First-principles data

Q: What does LC-ωPBE-D3(BJ)/SMD//B3LYP-D4 give for aqueous Si-O scission with the H3PO4/H3O⁺ pair as the etchant (Si(OSiH3)F2-OSiH3 cluster for SiO2) (3 further explicit waters, etchant at 1 mol/L, its parts already together, associative path) (remark: this method missed its lab check; in ωB97M-V/SMD it lies below a neighboring minimum, so is no barrier from that side)?
A: The ΔG of TS1 for Si-O bond formation at 25 °C with respect to the separate reactants is 53.6 kJ mol⁻¹ and the free energy of the hydrogen-transfer transition state TS2 with respect to the isolated reactants at 25 °C is 38.0 kJ mol⁻¹.

Task: estimate the rev-vdW-DF2//r2SCAN+rVV10 result for HCl adsorbed on GaN(0001), with NH2 on three in four of the top Ga atoms and NH3 on the rest (coverage 0.95 per nm², reacted: split into Cl (unbound) and H (on N), 1 Cl-H bond opened) (remark: not checked against measurements; the slab has an unscreened polarization field; other products may be lower).
Answer: E_ads for reactive adsorption from the gas phase (negative if exothermic) -1.07 eV

Q: What does HSE06 give for Ge on Se's site in free-standing monolayer 2H-MoSe2?
A: The highest accessible stable charge state q is 0.00 e and the minimum stable defect charge q_min is -1 e.

Q: What does LAK on r2SCAN geometries give for an O vacancy holding one H (charge 0; as H on metal; the missing O was bonded to 3 Ga; nearest metals Ga at 1.7 Å, Ga at 1.8 Å, Ga at 2.1 Å, Ga at 3.4 Å and Ga at 3.4 Å) in amorphous Ga2O3 (remark: not checked against measurements; a learned potential made the glass; this form is never the stable one in HSE06)?
A: The standard deviation of the full EPR spectrum due to In, Ga and H hyperfine splittings is 107.9 mT, the residual In, Ga and H hyperfine-induced ESR width without the dominant nucleus (SD of the full spectrum about its centre) is 25.8 mT and the fractional spin participation ratio in a supercell of approximately 180 atoms is 0.036.

Task: estimate the scalar-relativistic r2SCAN result for an isolated pair of neutral Ge atoms (lowest electronic state found).
Answer: ΔE from the lowest to the next-lowest electronic configuration found at R = 0.25 Å 0.96 eV, ΔE from the lowest to the next-lowest electronic configuration found at R = 0.45 Å 0.40 eV, ΔE from the lowest to the next-lowest electronic configuration found at R = 0.5 Å 0.10 eV, ΔE from the lowest to the next-lowest electronic configuration found at R = 0.6 Å 0.93 eV, ΔE from the lowest to the next-lowest electronic configuration found at R = 1.6 Å 0.88 eV and ΔE from the lowest to the next-lowest electronic configuration found at R = 1.8 Å 0.06 eV

Q: What does r2SCAN+rVV10//rev-vdW-DF2 give for RuCp2 adsorbed on Ru(10-15) precovered with 1.8 (Cp) per nm² (1.69 nm² cell) (remark: the same calculation in rev-vdW-DF2 missed its lab check on clean surfaces)?
A: The chemisorption or physisorption energy (negative if bound) is -2.43 eV.

Task: estimate the ωB97M-V//ωB97X-D3(BJ) result for the reactant complex of the gas-phase reaction Ru(C2H5)Cp(CO) + SiH3OH → RuH(OSiH3)(C2H5)Cp(CO) (singlet; second reactant: a molecular model of a lone silanol, in its smallest model; surface modeled: silica) (remark: not checked against measurements).
Answer: relative enthalpy ΔH at 298 K (isolated reactants taken as zero) -29.9 kJ mol⁻¹

Q: What does transition-state theory on rev-vdW-DF2 on r2SCAN+rVV10 geometries give for one NH3 molecule in amorphous SiO2 (remark: not checked against measurements; a learned potential made the glass; may hold only below about 10^3 Pa; uncertain by an order of magnitude or more; a real film may be far more permeable; in some cells a lower path may be missing)?
A: The log₁₀[P/(mol m⁻¹ s⁻¹ Pa⁻¹)] for the dilute gas at 25 °C, 5-cell median is -20.2.

Q: What does HSE06 ΔSCF on r2SCAN+rVV10 geometries give for a surface Si atom (bonded to 3 N, and to Cl of the adsorbate; 0.1 Å below the adsorbate-free surface's top heavy atom; one of 3 alike) beside the adsorbed product of the step HfCl3* → HfCl2* + Cl* (earlier: HfCl4 dissociates at its bond to Cl) on clean β-Si3N4(0001) surface (coverage 0.67 per nm²) (remark: its lab check passed, but had no case like this; the surface is metastable, as it has a lower form; the product may have lower forms)?
A: The Si 2p3/2 core-level binding energy (CLBE, from the surface's pre-adsorption vacuum level, aligned to one measured peak) is 107.44 eV and the Si 2p3/2 BE shift from the substrate signal is 0.62 eV.

Q: What does RPBE//rev-vdW-DF2 give for the surface dissociation step TiF4* + * → TiF3* + F* on N/Ti-terminated TiN(100) (remark: this method puts whole depositions too far uphill)?
A: The surface reaction energy ΔE, each adsorbate in its own cell is 0.99 eV.

Task: estimate the r2SCAN result for an extra Na atom in amorphous TeO2 (charge +1, mean over cells) (remark: a learned potential made the glass).
Answer: Bader charge of Na at the start of migration 0.89 e, total magnetic moment in the initial state of migration 0 μB, closest-atom distance from Na at the starting site for migration 2.25 angstrom and elastic strain energy of the glass network at the start of migration 0.60 eV

Q: What does r2SCAN on HSE06 geometries give for Ge on Al's site next to a vacancy of Al in alpha-Al2O3 in R-3c (charge 0, spin 1, about C1 symmetry, nucleus: O with 3 Al at 1.87 to 1.94 Å, with the most spin, mean of 2 alike) (remark: the ground state is unsure; in a test radical the isotropic part was over 25% off the all-electron value)?
A: The a_iso(¹⁷O) is -46.1 MHz and the electron–nuclear dipolar coupling constant T for ¹⁷O (A∥ = A_iso + 2T) is -55.5 MHz.